When the Mo2N(001) slab (β phase, Mo/N termination) with MoCl4 adsorbed is calculated with RPBE//rev-vdW-DF2 (remark: the same calculation in rev-vdW-DF2 missed its lab check), the adsorption energy E_ads (negative = bound) is -3.81 eV and the formation energy (reference species: Mo(s), HCl(g), H2(g)) is -4.50 eV. We ran RPBE on rock-salt SnAs (Fm-3m, no. 225) (remark: not checked against measurements; the phonons aren't converged) and found that its resistivity–mean free path product, constant-λ approximation is 9.84 ×10⁻¹⁶ Ω m².